DFT results

According to DFT-r2SCAN, LaRh2PdGa4 (R-3m) has an unscreened intraband plasma energy of 4.58 eV, an unscreened plasma energy (minimum over polarisation directions) of 2.75 eV, a lowest plasmon energy of 13.88 eV, a −ε1/ε2 at 633 nm of 0.18, a solar absorptance αs (opaque) of 41 % and a luminous transmittance of a 10 nm thick film of 33 %.
At the DFT-r2SCAN level, Hf2Zr (Cmcm, no. 63) shows a stiffness matrix element C11 of 183 GPa, a stiffness matrix element C12 of 65.7 GPa, a stiffness matrix element C13 of 67.7 GPa, a stiffness matrix element C22 of 183 GPa, a stiffness matrix element C23 of 61.8 GPa and a stiffness matrix element C33 of 194 GPa.
According to DFT-r2SCAN, PbTa4O11 (R32, no. 155) has a lead electric field gradient (Vzz) of 3.24 ×10²¹ V/m² and an EFG asymmetry (Pb) of 0.00.
According to DFT-r2SCAN, Mg4In2Ga5 (P2/m, no. 10) has a Fermi-level DOS projected onto In 5s orbitals (per eV per In atom) of 0.096, a Fermi-level DOS projected onto In 5p orbitals (per eV per In atom) of 0.39, a Fermi-level DOS projected onto Ga 4s orbitals (per eV per Ga atom) of 0.095 and a Fermi-level DOS projected onto Ga 4p orbitals (per eV per Ga atom) of 0.42.
At the r²SCAN+rVV10 level, PdZrSe2 (P21/c, no. 14) shows a computed band-gap energy of 0.26 eV.
At the DFT-r2SCAN level, Sc6AgGa5 (Cmmm, no. 65) shows a real part ε1 of the complex permittivity for 633 nm light of 0.16 and an absorptive part ε2 of the complex permittivity for 633 nm light of 25.
According to r²SCAN+rVV10, ordered Ba1.5Ca0.5LaTe3 (C2/m, no. 12) has a 5p orbital population per Ba atom (occupied states) of 6.0, a band center ε_5p − EF of occupied Ba states of -14.66 eV, a 5d orbital population per La atom (occupied states) of 2.1, a 4f orbital population per La atom (occupied states) of 0.2, a band center ε_4f − EF of occupied La states of -2.70 eV and a 5s orbital population per Te atom (occupied states) of 1.8.
At the DFT-r2SCAN level, Ag4SnSb (P4/mmm) shows a computed band gap with SOC of 0.00 eV.